We ran HISS on B on Ge's site next to a vacancy of Si in zinc-blende SiGe [F-43m] (an ordered alloy, net spin 2 μB at charge -1 and 1 μB at charge -2) (remark: the spin is unsure; the pair isn't bound at some charges; such values missed their lab check) and found that its 0 K emission peak width (FWHM) for capture of a VBM hole by the -2 charge state is 0.13 eV.
When P substituting for O in sapphire (Al$_2$O$_3$) (total magnetic moment 1 μB for q = +2 and 0 μB for q = +1, metastable configuration at q = +1) is calculated with DD-r²SCAN (remark: one charge is never the lowest (negative U); such values missed their lab check), the luminescence band width at 0 K for capture of an electron by the defect with charge +2 is 0.75 eV and the 0 K emission peak width (FWHM) for capture of a VBM hole by the +1 charge state is 0.67 eV.